Relaxed structures from a DFT study of Sn on Ga's site at the Ga core of the perfect 60° dislocation in GaAs (F-43m)

They can include metastable forms and reference structures, such as a clean host or a free molecule. Learned potentials proposed many of the starting structures, and made any amorphous part.

The defect in the dipole's cell (As288Ga287Sn, charge +1), relaxed in r2SCAN:
576
Lattice="18.9511 -19.7375 -0.8986 22.6495 19.7375 0.508 0 0 16.0337" pbc="T T T"
As 24.822 -0.436 -0.226
As 23.016 -3.709 0.014
Ga 18.339 -2.878 -0.001
Ga 25.321 -2.875 0.016
Ga 23.183 -6.173 0.142
As 16.103 -3.75 0.086
As 20.652 -16.859 0.21
Ga 23.033 -16.024 0.207
As 23.194 -13.558 0.236
As 25.609 -10.277 0.232
Ga 20.934 -9.451 0.223
As 20.877 -6.991 0.164
As 27.957 -6.925 0.208
Ga 16.275 -6.188 0.223
As 30.333 -3.443 0.192
Ga 16.144 -16.03 0.269
As 16.284 -13.577 0.327
Ga 25.558 -12.768 0.252
Ga 18.591 -12.736 0.266
As 18.628 -10.282 0.267
Ga 27.955 -9.446 0.272
Ga 30.298 -6.004 0.274
Ga 14.086 -9.465 0.386
As 14.018 -7.048 0.39
Ga 11.646 -3.017 0.416
As 11.139 -0.643 0.382
As 11.796 -10.264 0.512
Ga 32.868 -2.762 0.495
Ga 9.475 -6.365 0.622
As 7.161 -7.042 0.726
As 9.471 -3.984 0.746
As 40.428 -0.437 0.665
As 33.51 -0.333 0.732
Ga 35.923 0.437 0.692
As 36.475 2.862 0.838
Ga 5.168 -2.854 0.877
Ga 1.202 0.444 1.048
Sn 32.151 3.971 0.989
Ga 34.499 7.076 0.96
As 5.708 -0.439 1.074
Ga 8.135 0.331 1.068
As 8.825 2.743 1.139
As 32.134 6.513 1.065
As 29.776 3.046 1.151
Ga 27.547 7.088 1.244
Ga 29.807 10.291 1.165
Ga 11.359 3.448 1.266
As 11.316 5.999 1.251
Ga 13.651 6.919 1.327
As 13.657 9.441 1.276
As 27.518 9.504 1.259
Ga 16 10.267 1.349
Ga 25.328 13.592 1.341
Ga 25.435 3.748 1.411
As 18.404 6.152 1.408
As 25.307 6.191 1.353
Ga 20.707 6.984 1.403
As 20.667 9.445 1.377
Ga 22.969 10.284 1.352
As 23.025 12.74 1.381
As 16.062 12.756 1.355
Ga 18.422 13.554 1.397
As 25.501 16.042 1.421
As 14.447 -0.544 1.545
As 16.252 2.834 1.463
As 23.206 2.86 1.504
Ga 18.553 3.686 1.491
As 18.619 16.019 1.459
Ga 20.995 16.863 1.467
Ga 16.676 0.386 1.669
Ga 23.617 0.421 1.734
As 21.363 -0.442 1.751
As 28.26 -0.377 1.781
As 19.521 -3.716 2.025
Ga 21.796 -2.882 1.988
As 26.6 -3.665 2.066
Ga 14.935 -2.927 2.072
Ga 28.945 -2.792 2.128
Ga 30.259 0.858 2.106
Ga 19.548 -16.02 2.222
Ga 22.046 -12.733 2.241
As 22.096 -10.268 2.229
Ga 24.426 -9.456 2.226
As 17.424 -7.011 2.228
As 24.389 -6.98 2.163
Ga 19.703 -6.17 2.16
Ga 26.715 -6.146 2.188
As 17.21 -16.883 2.261
As 19.715 -13.562 2.263
Ga 15.198 -12.722 2.347
As 29.119 -10.322 2.295
Ga 17.492 -9.455 2.277
As 31.475 -6.893 2.309
As 15.205 -10.29 2.376
Ga 12.874 -6.26 2.413
As 12.751 -3.849 2.399
Ga 10.645 -9.51 2.545
Ga 33.852 -6.132 2.454
As 34.012 -3.644 2.507
As 10.615 -7.115 2.599
Ga 36.449 -2.868 2.57
As 36.972 -0.435 2.688
Ga 39.358 0.422 2.678
Ga 6.071 -6.202 2.756
Ga 8.46 -3.093 2.793
Ga 32.572 0.678 2.788
As 6.157 -3.773 2.856
Ga 35.518 3.8 2.868
As 2.271 -0.415 3.047
As 35.547 6.218 2.951
As 9.046 -0.727 3.095
Ga 4.65 0.438 3.076
As 5.209 2.864 3.107
As 33.236 3.022 3.092
Ga 7.657 3.619 3.138
Ga 30.966 7.15 3.139
Ga 28.726 3.919 3.211
As 7.762 6.111 3.162
As 28.703 6.321 3.232
Ga 10.141 6.886 3.235
As 30.962 9.543 3.154
As 12.669 2.704 3.309
As 24.109 9.459 3.349
Ga 12.487 10.312 3.26
Ga 26.387 10.312 3.282
As 26.423 12.746 3.329
Ga 13.15 0.235 3.428
As 26.577 2.907 3.428
Ga 14.988 3.635 3.424
As 14.879 6.121 3.355
As 21.879 6.161 3.413
Ga 17.205 6.965 3.398
Ga 24.154 7.012 3.364
As 17.178 9.442 3.362
Ga 19.506 10.263 3.381
As 19.57 12.729 3.399
Ga 21.898 13.565 3.395
Ga 24.431 16.891 3.441
As 19.764 2.857 3.521
Ga 22.034 3.705 3.493
As 22.095 16.023 3.461
As 17.899 -0.446 3.721
Ga 20.158 0.411 3.714
Ga 27.036 0.491 3.736
As 24.818 -0.437 3.783
As 23.015 -3.71 4.022
Ga 18.337 -2.879 4.007
Ga 25.319 -2.876 4.027
As 16.102 -3.753 4.094
As 20.651 -16.859 4.219
Ga 23.032 -16.024 4.215
As 23.193 -13.558 4.245
As 25.609 -10.277 4.24
Ga 20.933 -9.451 4.232
As 20.876 -6.991 4.172
As 27.957 -6.926 4.217
Ga 16.272 -6.191 4.232
Ga 23.183 -6.174 4.151
As 30.333 -3.445 4.203
Ga 16.145 -16.031 4.281
As 16.284 -13.578 4.338
Ga 25.558 -12.768 4.261
Ga 18.59 -12.736 4.275
As 18.628 -10.282 4.276
Ga 27.954 -9.446 4.281
Ga 30.298 -6.004 4.284
Ga 14.076 -9.474 4.396
As 14.015 -7.054 4.399
Ga 11.646 -3.017 4.425
As 11.14 -0.643 4.388
As 11.789 -10.281 4.523
Ga 32.869 -2.763 4.507
Ga 9.475 -6.364 4.632
As 7.16 -7.038 4.738
As 40.428 -0.437 4.673
Ga 35.92 0.439 4.705
As 9.471 -3.983 4.755
As 33.505 -0.34 4.759
Ga 5.168 -2.854 4.886
As 36.482 2.863 4.857
Ga 34.453 7.055 4.979
As 5.707 -0.439 5.082
Ga 8.133 0.332 5.077
Ga 1.201 0.444 5.057
As 8.825 2.743 5.147
Ga 32.117 3.985 5.067
As 32.138 6.368 5.081
As 29.897 3.103 5.163
Ga 29.806 10.296 5.184
Ga 11.359 3.448 5.274
As 11.316 5.999 5.259
Ga 13.651 6.919 5.336
Ga 27.549 7.085 5.262
As 13.657 9.441 5.285
As 27.518 9.502 5.269
Ga 25.431 3.745 5.429
As 18.404 6.151 5.416
As 25.307 6.19 5.364
Ga 20.707 6.983 5.412
As 20.667 9.444 5.385
Ga 16 10.267 5.357
Ga 22.969 10.284 5.361
As 23.025 12.74 5.39
As 16.062 12.756 5.363
Ga 18.422 13.554 5.406
Ga 25.328 13.592 5.351
As 25.501 16.042 5.429
As 16.252 2.833 5.471
As 23.202 2.858 5.514
Ga 18.553 3.686 5.5
As 18.619 16.02 5.467
Ga 20.995 16.863 5.475
As 14.447 -0.544 5.554
Ga 16.675 0.386 5.677
Ga 23.615 0.42 5.744
As 21.361 -0.443 5.76
As 28.271 -0.363 5.788
As 19.52 -3.717 6.034
Ga 21.795 -2.883 5.996
As 26.603 -3.661 6.075
Ga 14.934 -2.928 6.08
Ga 28.946 -2.781 6.136
Ga 30.263 0.894 6.092
Ga 19.549 -16.02 6.232
Ga 22.046 -12.733 6.25
As 22.096 -10.268 6.238
Ga 24.427 -9.455 6.234
As 17.423 -7.012 6.236
As 24.39 -6.979 6.171
Ga 19.702 -6.17 6.168
Ga 26.716 -6.142 6.197
As 17.212 -16.884 6.271
As 19.716 -13.562 6.272
As 29.119 -10.322 6.304
Ga 17.49 -9.456 6.285
As 31.475 -6.893 6.318
Ga 15.19 -12.724 6.356
As 15.204 -10.292 6.384
Ga 12.873 -6.261 6.421
As 12.751 -3.85 6.408
Ga 33.852 -6.132 6.464
As 34.013 -3.646 6.517
Ga 10.64 -9.514 6.551
As 10.615 -7.118 6.608
Ga 36.45 -2.868 6.579
As 36.972 -0.435 6.698
Ga 39.358 0.421 6.687
Ga 6.07 -6.2 6.766
Ga 8.46 -3.092 6.801
Ga 32.569 0.724 6.8
As 6.156 -3.771 6.865
Ga 35.474 3.794 6.873
As 33.183 3.078 7.002
As 35.546 6.214 6.955
As 9.048 -0.726 7.102
As 2.271 -0.414 7.055
Ga 4.65 0.439 7.085
As 5.209 2.864 7.115
Ga 7.658 3.619 7.146
Ga 30.99 7.126 7.109
Ga 28.75 3.908 7.185
As 7.762 6.111 7.171
As 28.715 6.314 7.239
Ga 10.141 6.886 7.243
As 30.965 9.524 7.158
As 12.669 2.704 7.317
Ga 12.487 10.312 7.268
Ga 26.388 10.312 7.291
As 26.423 12.746 7.338
Ga 13.148 0.235 7.436
As 26.592 2.913 7.433
Ga 14.988 3.635 7.432
As 14.878 6.12 7.364
As 21.879 6.161 7.422
Ga 17.205 6.964 7.407
Ga 24.154 7.012 7.372
As 17.178 9.442 7.37
As 24.109 9.459 7.357
Ga 19.506 10.263 7.389
As 19.57 12.729 7.407
Ga 21.898 13.565 7.403
Ga 24.431 16.891 7.449
As 19.762 2.857 7.53
Ga 22.033 3.705 7.503
As 22.095 16.023 7.469
As 17.898 -0.447 7.729
Ga 20.157 0.41 7.723
Ga 27.037 0.496 7.738
As 24.82 -0.436 7.791
As 23.015 -3.71 8.031
Ga 18.337 -2.88 8.016
Ga 25.319 -2.873 8.034
As 16.101 -3.753 8.103
As 20.655 -16.86 8.227
Ga 23.034 -16.024 8.223
As 25.609 -10.276 8.249
Ga 20.933 -9.451 8.24
As 20.876 -6.991 8.181
As 27.958 -6.924 8.225
Ga 16.271 -6.192 8.24
Ga 23.183 -6.173 8.159
As 30.335 -3.44 8.209
Ga 16.134 -16.032 8.285
As 16.282 -13.579 8.344
As 23.194 -13.558 8.253
Ga 25.558 -12.767 8.269
Ga 18.588 -12.737 8.283
As 18.628 -10.283 8.284
Ga 27.955 -9.445 8.289
Ga 30.298 -6 8.291
Ga 14.074 -9.475 8.403
As 14.014 -7.055 8.407
Ga 11.645 -3.017 8.433
As 11.138 -0.643 8.4
As 11.788 -10.284 8.529
Ga 32.871 -2.75 8.512
Ga 9.474 -6.365 8.639
As 7.161 -7.044 8.744
As 40.429 -0.438 8.681
Ga 35.916 0.444 8.712
As 9.471 -3.984 8.763
As 33.504 -0.326 8.756
Ga 5.167 -2.851 8.894
As 36.47 2.867 8.854
Ga 32.137 3.973 9.024
Ga 34.448 7.05 8.978
As 5.708 -0.437 9.091
Ga 8.136 0.332 9.085
Ga 1.202 0.443 9.065
As 32.135 6.36 9.08
As 8.825 2.743 9.156
As 29.903 3.109 9.162
Ga 29.81 10.288 9.183
Ga 11.359 3.448 9.283
As 11.316 5.999 9.268
Ga 13.651 6.919 9.344
Ga 27.555 7.082 9.26
As 13.657 9.441 9.293
As 27.52 9.5 9.276
Ga 25.437 3.747 9.429
As 18.403 6.152 9.425
As 25.31 6.191 9.371
Ga 20.707 6.984 9.42
As 20.666 9.445 9.394
Ga 16.001 10.266 9.366
Ga 22.968 10.285 9.369
As 23.024 12.74 9.398
As 16.063 12.754 9.371
Ga 18.422 13.553 9.414
Ga 25.327 13.593 9.359
As 25.501 16.043 9.438
As 16.251 2.833 9.48
As 23.207 2.86 9.521
Ga 18.551 3.686 9.508
As 18.62 16.019 9.476
Ga 20.995 16.863 9.483
As 14.446 -0.544 9.562
Ga 16.675 0.385 9.685
As 21.362 -0.442 9.768
As 28.272 -0.361 9.792
Ga 23.616 0.421 9.75
As 19.521 -3.716 10.042
Ga 21.795 -2.882 10.004
As 26.603 -3.66 10.082
Ga 14.934 -2.928 10.089
Ga 28.946 -2.778 10.14
Ga 30.264 0.9 10.084
Ga 19.55 -16.02 10.238
As 22.097 -10.267 10.246
Ga 24.427 -9.455 10.242
As 17.424 -7.012 10.244
As 24.39 -6.978 10.179
Ga 19.702 -6.17 10.176
Ga 26.716 -6.141 10.205
As 17.215 -16.884 10.271
As 19.716 -13.562 10.279
Ga 22.047 -12.732 10.258
As 29.119 -10.322 10.312
Ga 17.49 -9.456 10.292
As 31.475 -6.892 10.326
Ga 15.191 -12.723 10.361
As 15.204 -10.291 10.391
Ga 12.873 -6.261 10.428
As 12.751 -3.85 10.416
Ga 33.852 -6.132 10.47
As 34.014 -3.646 10.519
Ga 10.641 -9.514 10.554
As 10.615 -7.118 10.615
Ga 36.45 -2.868 10.586
As 36.975 -0.436 10.701
Ga 39.359 0.421 10.694
Ga 6.07 -6.199 10.77
Ga 8.46 -3.092 10.809
Ga 32.566 0.72 10.799
As 6.156 -3.771 10.872
Ga 35.474 3.794 10.875
As 33.183 3.076 10.98
As 35.547 6.214 10.957
As 9.047 -0.727 11.112
As 2.271 -0.414 11.064
Ga 4.651 0.438 11.093
As 5.209 2.864 11.125
Ga 30.991 7.125 11.1
Ga 7.657 3.619 11.155
Ga 28.751 3.909 11.176
As 7.762 6.111 11.179
As 28.717 6.314 11.245
As 30.965 9.524 11.163
As 12.669 2.704 11.326
Ga 10.141 6.886 11.252
Ga 12.487 10.313 11.276
Ga 26.388 10.312 11.295
As 26.423 12.746 11.345
Ga 13.149 0.235 11.444
As 26.593 2.914 11.437
Ga 14.988 3.635 11.441
As 14.878 6.12 11.372
As 21.879 6.161 11.429
Ga 17.204 6.964 11.415
Ga 24.154 7.012 11.377
As 17.178 9.442 11.379
As 24.109 9.46 11.365
Ga 19.505 10.263 11.398
As 19.569 12.729 11.416
Ga 21.898 13.565 11.412
As 19.762 2.857 11.537
Ga 22.032 3.706 11.507
As 22.095 16.023 11.478
Ga 24.431 16.891 11.458
As 17.899 -0.446 11.738
Ga 20.157 0.411 11.73
Ga 27.037 0.498 11.739
As 24.821 -0.435 11.798
As 23.016 -3.709 12.039
Ga 18.338 -2.879 12.024
Ga 25.32 -2.873 12.041
As 16.102 -3.753 12.111
As 20.651 -16.859 12.235
Ga 23.032 -16.024 12.233
Ga 20.934 -9.45 12.248
As 20.877 -6.991 12.189
As 27.958 -6.924 12.233
Ga 16.272 -6.191 12.248
Ga 23.183 -6.173 12.168
As 30.334 -3.442 12.215
Ga 16.149 -16.03 12.287
As 16.285 -13.577 12.35
As 23.194 -13.558 12.262
Ga 25.558 -12.767 12.278
Ga 18.591 -12.736 12.29
As 18.629 -10.282 12.291
As 25.609 -10.276 12.257
Ga 27.955 -9.445 12.297
Ga 30.298 -6.001 12.299
Ga 14.077 -9.473 12.409
As 14.015 -7.054 12.415
Ga 11.646 -3.017 12.441
As 11.139 -0.643 12.407
As 11.79 -10.281 12.535
Ga 32.87 -2.762 12.514
Ga 9.475 -6.364 12.646
As 7.16 -7.038 12.749
As 40.429 -0.437 12.689
As 33.512 -0.341 12.747
Ga 35.924 0.438 12.717
As 9.471 -3.983 12.771
As 36.487 2.863 12.848
Ga 5.168 -2.854 12.902
Ga 32.126 3.982 12.981
Ga 34.454 7.056 12.976
As 5.708 -0.439 13.099
Ga 8.134 0.331 13.094
Ga 1.202 0.444 13.074
As 32.139 6.365 13.079
As 8.825 2.743 13.164
As 29.902 3.111 13.166
Ga 29.807 10.297 13.181
Ga 11.359 3.448 13.291
As 11.316 5.999 13.276
Ga 27.552 7.084 13.26
As 13.657 9.441 13.301
As 27.52 9.502 13.283
Ga 25.429 3.748 13.427
As 18.404 6.152 13.433
As 25.309 6.192 13.378
Ga 13.651 6.919 13.353
Ga 20.707 6.984 13.428
As 20.667 9.445 13.402
Ga 16 10.267 13.375
Ga 22.969 10.284 13.376
As 23.025 12.74 13.407
As 16.062 12.756 13.38
Ga 18.421 13.554 13.423
Ga 25.328 13.592 13.366
As 25.501 16.043 13.446
As 16.252 2.834 13.488
As 23.202 2.859 13.527
Ga 18.552 3.686 13.516
As 18.619 16.019 13.484
Ga 20.994 16.864 13.492
As 14.447 -0.544 13.57
Ga 16.675 0.386 13.694
As 21.363 -0.442 13.776
As 28.269 -0.364 13.798
Ga 23.617 0.421 13.758
Ga 21.796 -2.882 14.012
As 19.521 -3.716 14.05
As 26.604 -3.66 14.09
Ga 14.935 -2.927 14.097
Ga 28.948 -2.781 14.149
Ga 30.258 0.899 14.078
Ga 19.548 -16.019 14.248
As 24.39 -6.978 14.188
Ga 19.703 -6.169 14.185
Ga 26.717 -6.142 14.213
As 17.21 -16.882 14.284
As 19.716 -13.562 14.288
Ga 22.047 -12.732 14.267
As 22.096 -10.267 14.255
As 29.119 -10.322 14.32
Ga 17.493 -9.454 14.3
Ga 24.427 -9.455 14.251
As 17.424 -7.01 14.253
As 31.475 -6.893 14.334
Ga 15.2 -12.72 14.369
As 15.206 -10.288 14.399
Ga 12.874 -6.26 14.436
As 12.751 -3.849 14.424
Ga 33.852 -6.131 14.48
As 34.012 -3.644 14.529
Ga 10.644 -9.511 14.559
As 10.615 -7.116 14.623
Ga 36.449 -2.869 14.595
As 36.975 -0.436 14.711
Ga 39.36 0.422 14.703
Ga 6.071 -6.201 14.78
Ga 8.46 -3.093 14.818
Ga 32.553 0.662 14.791
As 6.157 -3.773 14.881
As 33.25 3.017 14.875
Ga 35.533 3.805 14.875
As 35.55 6.222 14.96
As 9.047 -0.727 15.12
As 2.271 -0.414 15.072
Ga 4.651 0.438 15.102
As 5.209 2.864 15.133
Ga 30.972 7.149 15.072
Ga 7.657 3.619 15.163
Ga 28.724 3.923 15.152
As 7.762 6.111 15.188
As 30.962 9.542 15.165
As 12.669 2.704 15.334
As 28.71 6.323 15.256
Ga 10.141 6.886 15.26
Ga 12.487 10.312 15.285
Ga 26.388 10.313 15.303
As 26.579 2.912 15.44
Ga 14.988 3.635 15.449
As 14.878 6.121 15.38
As 21.879 6.161 15.437
Ga 17.205 6.965 15.423
Ga 24.154 7.012 15.385
As 17.178 9.442 15.387
As 24.109 9.46 15.373
Ga 19.506 10.263 15.406
As 19.57 12.729 15.424
As 26.423 12.746 15.354
Ga 21.898 13.565 15.42
Ga 13.149 0.235 15.453
As 19.764 2.858 15.546
Ga 22.034 3.706 15.517
As 22.095 16.023 15.486
Ga 24.431 16.891 15.466
As 17.9 -0.445 15.746
Ga 20.158 0.411 15.739
Ga 27.039 0.495 15.748
